{"formula": "Σ3(111) GB in Ir with Cl segregated to the large-volume substitutional site in a 2-fold supercell", "xc": "PET-MAD (a learned potential, grain ang: 18, relaxed ang: 12)", "segregation energy per defect [eV]": -1.69, "boundary energy [J/m²]": -2.00, "excess volume [Å]": 1.44}
{"formula": "O2 on pristine Ir(111)", "xc": "PET-MAD (a learned potential)", "O2 dissociation barrier [eV]": 0.00, "O2 dissociative adsorption energy [eV]": -5.49}
{"formula": "a (10-15) grain boundary in Ru with C in hole 1 and C in hole 2 and S for its roomy atom", "xc": "r²SCAN (our DFT code, on a learned potential's structure, mesh ang: 32)", "segregation energy per defect [eV]": -1.41, "boundary energy [J/m²]": -0.0933}
{"formula": "W Σ3(112) grain boundary with P substituted at the loose site", "xc": "PET-MAD (a learned potential)", "segregation energy per defect [eV]": -1.14, "excess volume [Å]": 1.00}
{"formula": "O* on +2%-strained Pt/Pt/Nb(110)", "xc": "PET-MAD (a learned potential)", "O adsorption energy at 1/4 ML [eV]": -2.84, "O adsorption energy from 1/4 to 1/2 ML [eV]": -2.11, "O adsorption energy from 1/2 to 1 ML [eV]": -0.984, "upright O vibration at 1/4 ML [cm⁻¹]": 350}
{"formula": "Sb for Si in plane 1 (site 4, with 2 Ti and 2 Si as neighbours) at a contact of amorphous Ti0.50Si0.50 on Si, sample 8", "xc": "r²SCAN (VASP, relaxed, spin orbit: False)", "segregation energy from the bulk [eV]": -1.72, "shift of the electron barrier [eV]": -0.213, "volume added by the dopant [Å³]": 7.03}
{"formula": "O/Nb(110) adsorption system", "xc": "r²SCAN (VASP)", "O adsorption energy at 1/4 ML [eV]": -5.14, "O adsorption energy from 1/4 to 1/2 ML [eV]": -4.89, "change in work function at 1/4 ML [eV]": -0.15, "upright O vibration at 1/4 ML [cm⁻¹]": 481}
{"formula": "chemisorbed oxygen on Ru(0001) dosed at 300 K with 3 L of O2", "xc": "PET-MAD (a learned potential)", "adsorption energy of the last O atoms [eV]": -2.78, "mean O adsorption energy [eV]": -3.39}
{"formula": "a Σ9(221) grain boundary in Cu with S in hole 1, in a 2-fold cell", "xc": "PET-MAD (a learned potential)", "segregation energy per defect [eV]": -0.486, "boundary energy [J/m²]": 0.673, "excess volume [Å]": 0.633}
{"formula": "Se_Si defect coordinated to 2 Ti and 4 Si at site 1 in plane 1 of Si/a-Ti0.50Si0.50 junction sample 1", "xc": "r²SCAN (our DFT code, unrelaxed)", "segregation energy from the bulk [eV]": -0.956, "shift of the electron barrier [eV]": -0.0861}
{"formula": "In for Si in plane 2 (site 3, with 4 Si as neighbours) at a contact of amorphous Zr0.50Si0.50 on Si, sample 1", "xc": "r²SCAN (VASP, relaxed)", "segregation energy from the bulk [eV]": -0.769, "shift of the electron barrier [eV]": 0.132, "volume added by the dopant [Å³]": 3.96}
{"formula": "the insertion of SiCl(OH) into H3Si-SiH3", "xc": "CCSD(T) at the basis limit", "insertion barrier [kJ/mol]": 102.45, "reaction energy [kJ/mol]": -116.33, "singlet-triplet gap of the attacker [kJ/mol]": 261.64}
{"formula": "a Σ5(210) grain boundary in Co with N in hole 1 and B for its tight atom, in a 2-fold cell", "xc": "PET-OMATPES (a learned potential)", "segregation energy per defect [eV]": -1.02, "boundary energy [J/m²]": 0.326, "excess volume [Å]": 0.513}
{"formula": "B hopping along Si³⁺-O-Si⁴⁺ at a thick rough Si(001)/SiO2 interface, model C (across 12: Si-O-Si 135°) with charge +1", "xc": "PET-MAD (a learned potential)", "energy change in the hop [eV]": -0.964, "migration barrier [eV]": 1.37}
{"formula": "a Σ13(134) grain boundary in Ir with H in hole 2 and H in hole 3 and S for its roomy atom and Si for its tight atom", "xc": "PET-MAD (a learned potential, grain ang: 15, relaxed ang: 11)", "segregation energy per defect [eV]": -0.764, "boundary energy [J/m²]": 0.4, "excess volume [Å]": 1.19}
{"formula": "O_ads on Au(111) covered with one monolayer of Pd and then dosed with 300 L of O2 at 350 K", "xc": "PET-MAD (a learned potential)", "adsorption energy of the last O atoms [eV]": -1.42, "mean O adsorption energy [eV]": -1.96}
{"formula": "+10.5%-strained aluminum (111) surface with adsorbed O atoms", "xc": "HSE06 (our DFT code)", "O adsorption energy at 1/4 ML [eV]": -4.16, "O adsorption energy from 1/4 to 1/2 ML [eV]": -4.65, "O adsorption energy from 1/2 to 1 ML [eV]": -5.28, "change in work function at 1/4 ML [eV]": -0.10}
{"formula": "C hopping along Si²⁺-O-Si²⁺ at a Si(001)/SiO2 interface, model B (across 12: Si-O-Si 142°) at +4.0% strain", "xc": "PET-MAD (a learned potential)", "formation energy relative to the atom in crystalline Si [eV]": 3.67, "energy change in the hop [eV]": 0.0808}
{"formula": "Ga for Si in plane 4 (site 1, with 2 Ge and 2 Si as neighbours) at a contact of amorphous Ti0.50(Si,Ge)0.50 on Si0.5Ge0.5, sample 14", "xc": "r²SCAN (VASP, relaxed)", "segregation energy from the bulk [eV]": -0.268, "shift of the electron barrier [eV]": 0.651, "volume added by the dopant [Å³]": 1.12}
{"formula": "tin incorporated in the film on the silicon site surrounded by 5 titanium and 2 silicon atoms (site 2) in sample 4 of silicon contacted with amorphous Ti0.50Si0.50", "xc": "r²SCAN (VASP, relaxed, spin orbit: False)", "segregation energy from the bulk [eV]": -0.569, "shift of the electron barrier [eV]": 0.0182, "volume added by the dopant [Å³]": 9.17}
{"formula": "chemisorbed oxygen on W(110) dosed at 400 K with 30 L of O2", "xc": "r²SCAN (VASP)", "adsorption energy of the last O atoms [eV]": -4.25, "mean O adsorption energy [eV]": -4.28}
{"formula": "As_Si point defect in layer 1 of Si0.5Ge0.5/a-Ti0.50(Si,Ge)0.50 interface sample 1 (site 3, coordination environment: 1 Ti, 1 Ge, 2 Si)", "xc": "r²SCAN (VASP, relaxed)", "segregation energy from the bulk [eV]": -1.06, "shift of the electron barrier [eV]": -0.291, "volume added by the dopant [Å³]": 4.00}
{"formula": "H3Si–OH bond insertion by SiHF", "xc": "HSE06 (Psi4)", "binding energy of the complex [kJ/mol]": 50.16, "insertion barrier [kJ/mol]": -31.26, "reaction energy [kJ/mol]": -218.84}
{"formula": "C_Ge defect with 5 Ti, 1 Ge and 3 Si neighbours in amorphous Ti0.50(Si,Ge)0.50 at its contact with the Si0.5Ge0.5 substrate (site 17, wide sample 3)", "xc": "HSE06 + spin-orbit coupling", "segregation energy from the bulk [eV]": -1.72, "shift of the electron barrier [eV]": -0.00338}
{"formula": "In for Si in plane 3 (site 4, with 4 Si as neighbours) at a contact of amorphous Ti0.50Si0.50 on Si, sample 3", "xc": "HSE06 + spin-orbit coupling", "segregation energy from the bulk [eV]": -1.31, "shift of the electron barrier [eV]": 0.448}
{"formula": "sample 1 of Si0.5Ge0.5 contacted by amorphous Ni0.50(Si,Ge)0.50 with the Si atom at site 2 of plane 2 (adjacent to 2 Ge and 2 Si) replaced by In", "xc": "r²SCAN (VASP, relaxed, k points: 4, spin orbit: False)", "segregation energy from the bulk [eV]": -0.535, "shift of the electron barrier [eV]": 0.205, "volume added by the dopant [Å³]": 5.04}
{"formula": "Σ11(332) Mo GB with O inserted interstitially at position 1", "xc": "LDA (CP2K, unrelaxed, basis: double-ζ polarised)", "specific resistance [fΩ m²]": 1.080}
{"formula": "S for Si in plane 1 (site 1, with 3 Ti and 3 Si as neighbours) at a contact of amorphous Ti0.50Si0.50 on Si, sample 26", "xc": "a tunnelling model on r²SCAN (VASP, relaxed)", "log10 of the contact resistivity in Ω cm²": -9.33}
{"formula": "(10-14) grain boundary in ruthenium with one oxygen atom in each of interstices 1, 2 and 3", "xc": "PET-MAD (a learned potential)", "segregation energy per defect [eV]": -1.30, "boundary energy [J/m²]": -0.693, "excess volume [Å]": 0.954}
{"formula": "Sb hopping along Si¹⁺-O-Si²⁺ at a thick rough Si(001)/SiO2 interface, model C (across 14: Si-O-Si 136°) at -1.4% strain", "xc": "PET-MAD (a learned potential)", "formation energy relative to the atom in crystalline Si [eV]": 2.51, "migration barrier [eV]": 0.73}
{"formula": "the insertion of InF into H3Si-OH", "xc": "OrbMol (a learned potential, on PBE0 structures)", "binding energy of the complex [kJ/mol]": 46.52, "insertion barrier [kJ/mol]": 178.54, "reaction energy [kJ/mol]": 97.98}
{"formula": "H3Si–PH2 bond insertion by SiH2", "xc": "CCSD(T) at the basis limit", "binding energy of the complex [kJ/mol]": 97.70, "insertion barrier [kJ/mol]": -16.03, "reaction energy [kJ/mol]": -226.43}